| Formula | Space group | Case | Functional | Remark | Result |
|---|---|---|---|---|---|
| PF$_3$ on N-precovered Ru(0001) (3.8 N/nm²) | - | 1.59 nm² cell | r2SCAN+rVV10//rev-vdW-DF2 | the same calculation in rev-vdW-DF2 missed its lab check on clean surfaces; the clean surface's cell may differ in width | ΔE$_{ads}$ relative to the clean surface (positive = weaker adsorption) 0.19 eV |
| amorphous InGaZnO$_4$ quenched at 3 K/ps | - | Zn atom (neighbours O at 1.95, 2.01, 2.06, 2.09 and 2.13 Å; nearest metal Ga at 2.97 Å; 4.4 Å from the defect) at interstitial H (charge 0; as H on metal; nearest metals Zn at 1.7 Å, Ga at 2.1 Å, Zn at 2.8 Å, Ga at 3.2 Å and In at 3.4 Å) | r2SCAN | a learned potential made the glass; this form is never the stable one in HSE06 | s-channel spin population in the atom's projector augmented-wave sphere 0.000 electrons; on-site p spin magnetisation within the PAW radius 0.001 electrons; d contribution to the atomic spin moment inside the PAW sphere 0.008 electrons |
| hexagonal BN | - | H interstitial (H$_{i}$), at the measured lattice, charge +1, atom: N with 1 H at 1.04 Å and 3 B at 1.53 Å, 1.0 Å from the defect | r2SCAN ΔSCF | such values missed their lab check | N 1s core-electron binding energy shift (ΔCEBE) relative to the pristine lattice 3.47 eV; initial-state N 1s binding-energy shift with respect to the pristine crystal 3.23 eV; ΔE$_B$(N 1s) due to final-state effects (vs. the pristine host) 0.24 eV |
| amorphous ternary oxide containing gallium and zinc in a mole ratio of 1 to 2 | - | O vacancy (charge +1; the missing O was bonded to 2 Ga and 2 Zn; nearest metals Ga at 1.7 Å, Zn at 2.4 Å, Zn at 2.7 Å, Ga at 2.9 Å and Zn at 3.3 Å) | HSE06 | not checked against measurements; a learned potential made the glass; it may ionize in a larger cell | energy with respect to the mean of the two adjacent charge states (positive means this state is never stable) 0.10 eV |
| WPt2 | Immm | r2SCAN structure, axes a < b < c | r2SCAN + Boltzmann transport with a constant relaxation time | this method missed its lab check on Hall coefficients for a constant mean free path; so anisotropic that a polycrystal's value can lie far from the mean | weak-field ordinary Hall coefficient at 295 K with the magnetic field along the a axis 4.89 ×10⁻¹⁰ m³/C; normal Hall coefficient at 295 K (low field along b, negative for n-type conduction) 0.953 ×10⁻¹⁰ m³/C; 295 K low-field ordinary Hall coefficient (B along c, electrons negative, holes positive) 1.76 ×10⁻¹⁰ m³/C; direction-averaged ordinary low-field Hall coefficient R$_H$ at 295 K (negative for electrons) 2.53 ×10⁻¹⁰ m³/C |
| dissociation of adsorbed BI into adsorbed B and I on Cu(111) | - | - | rev-vdW-DF2 | not checked against measurements | reaction energy for separately adsorbed reactants and products 0.31 eV |
| a-In–Ga–Zn–O with cation ratio In:Ga:Zn = 2:1:3 | - | O atom (bonded to 2 In and 2 Zn; 3.63 Å from the defect) at an O vacancy (charge +2; the missing O was bonded to 1 In, 1 Ga and 2 Zn; nearest metals Zn at 2.1 Å, Zn at 2.2 Å, In at 2.4 Å, Ga at 2.5 Å and In at 3.0 Å) | r2SCAN | not checked against measurements; a learned potential made the glass; without the cell's charged background, about 0.2 eV higher per unit of positive charge; with the core hole its sign may differ | O 1s binding energy shift in the initial-state approximation, relative to the O mean in the pristine film -0.25 eV; initial-state contribution to the O 1s binding energy shift, referenced to the same atom with no defect present -0.18 eV |
| 3C-SiC (F-43m) with B on 0.926% of the Si sites (4.5×10²⁰ cm⁻³) | - | periodic array of neutral dopants, at the undoped r2SCAN lattice, no spin-orbit coupling | LAK on r2SCAN geometries | not checked against measurements | number of mobile holes per impurity atom 1 |
| CH$_3$NH$_2$ on the mixed nickel/silicon-terminated NiSi (111) surface | - | - | rev-vdW-DF2 | this method missed its lab check | binding energy to the surface (negative if bound) -1.47 eV; ΔE$_{form}$ with CH$_4$, NH$_3$ and H$_2$ gases as the energy reference -0.43 eV |
| hydroxylated monoclinic HfO2(-111), with 2.3 terminal OH and 2.3 bridging OH per nm² | - | surface Hf atom (bonded to 6 O, and to F of the adsorbate; 1.6 Å below the adsorbate-free surface's top heavy atom) beside reacted CF2 (split into CHF (with H from the slab, on O) and F (on Hf)), coverage 0.76 per nm² | r2SCAN on r2SCAN+rVV10 geometries | other products may be lower | ground-state QTAIM charge of Hf 2.67 e; Hf Bader charge (core-hole state, incl. hole charge) 2.83 e |
| the gas-phase dissociation GaCl2(NEt2) → GaCl2 + NEt2 | - | - | PBE0-D3(BJ)//ωB97X-D3(BJ) | not checked against measurements | 0 K bond dissociation energy 2.98 eV |
| the gas-phase dissociation Sn(dmamp)2 → Sn(dmamp) + dmamp | - | dmamp: 1-dimethylamino-2-methyl-2-propoxo | B2GP-PLYP-D3(BJ)//ωB97X-D3(BJ) | not checked against measurements | 0 K bond dissociation energy 4.19 eV |
| monoclinic HfO2(001) on amorphous SiO2 | - | Hf atom (bonded to 7 O at 2.04 to 2.43 Å; 2.5 Å from the defect's centre; 0.7 Å into the monoclinic HfO2 from the interface) at interstitial H (charge +1; 0.4 Å into the amorphous SiO2 from the interface) in a stack | r2SCAN ΔSCF on HSE06 geometries | atoms' shifts narrowly missed their lab check; one small model of the interface; the frozen core made Hf's shifts 21% too large in test molecules | E$_B$(Hf 4f, with defect) − E$_B$(Hf 4f, same atom without defect) 0.73 eV |
| zinc-blende AlAs | - | Cl substitutional on As (Cl$_{As}$), charge +2, no free-carrier scattering, 1e20 defects/cm³ | r2SCAN + T-matrix and Boltzmann transport | this method missed its lab check on dopants that give free carriers; the defect's scattering is probably a little low; rough, as an atom is too loosely held to be harmonic | average rate of phonon scattering by defects at 0.5 THz 40 ns⁻¹; average rate of phonon scattering by defects at 1 THz 17 ns⁻¹; average rate of phonon scattering by defects at 1.5 THz 150 ns⁻¹; average rate of phonon scattering by defects at 2 THz 17 ns⁻¹; average rate of phonon scattering by defects at 3 THz 38 ns⁻¹; average rate of phonon scattering by defects at 4 THz 77 ns⁻¹ |
| splitting of chemisorbed CHNH$_2$ into adsorbed CHNH and a hydrogen adatom on Si-terminated MoSi$_2$(112) with the tetragonal structure | - | - | r2SCAN+rVV10//rev-vdW-DF2 | not checked against measurements; the surface itself rearranges | reaction energy for separately adsorbed reactants and products -0.29 eV |
| isolated neutral Ge–La diatomic system | - | lowest electronic state found, relative to the separate atoms | scalar-relativistic r2SCAN | not checked against measurements; r2SCAN's free La atom has a configuration that isn't the lowest in CCSD(T) | pair potential V(r) at r = 1 Å 199.9 eV; pair potential V(r) at r = 1.1 Å 132.8 eV; pair potential V(r) at r = 1.2 Å 89.35 eV; pair potential V(r) at r = 1.3 Å 59.96 eV; pair potential V(r) at r = 1.4 Å 39.76 eV; pair potential V(r) at r = 1.5 Å 25.88 eV |